{"formula": "FeIr7", "sg": "Fm-3m", "xc": "r2SCAN+rVV10", "remark": "not the ground state", "theoretical bandgap [eV]": 0.00}
{"formula": "La3Y2LuSb3Bi3", "sg": "Cm", "xc": "DFT (r2SCAN)", "average distance from Y to its 6 nearest neighbors [angstrom]": 3.157, "average distance from Lu to its 6 nearest neighbors [angstrom]": 3.125}